[MACE-MPA-0 (machine-learned potential)] NbW2S4Se2 in Cm (remark: doubtful: it includes the strain energy of another functional's geometry): formation energy = -0.78 eV per atom
[PBE] rock-salt hafnium nitride: formation energy = -1.73 eV per atom [observed: formation enthalpy = -88.2 kcal/mol (B1, 298 K)]
[PBE] V2CO in R-3m (remark: doubtful: it includes the strain energy of another functional's geometry): formation energy = -1.17 eV per atom
[PBE] Ta3S2O2 in Pm: formation energy = -1.32 eV per atom
[PBE] InNi2Sb in Pmn21: formation energy = -0.13 eV per atom
[PBE] orthorhombic barium disilicide in Pnma: formation energy = -0.36 eV per atom [observed: formation enthalpy = -0.529 eV/atom (298 K)]
[PBE+D3(BJ)] Sc4Sb3AsSe8Te4 in R3m: formation energy = -0.79 eV per atom
[PET-OMAD-S (machine-learned potential)] GaAl5N6 in C2/m: formation energy = -1.18 eV per atom
[vdW-DF-cx] ordered WSe0.5Te1.5 in Pm, 2D sheet, layer count 1 (remark: doubtful: it includes the strain energy of another functional's geometry): formation energy = -0.07 eV per atom
[MACE-MPA-0 (machine-learned potential)] Zn2CdSSe2 in Cm: formation energy = -0.70 eV per atom
[optB86b-vdW] ordered In0.5Ga0.5Te in I222 (remark: doubtful: it includes the strain energy of another functional's geometry): formation energy = -0.25 eV per atom
[r2SCAN] Ca4Mg3PbGe4 in P-43m: formation energy = -0.49 eV per atom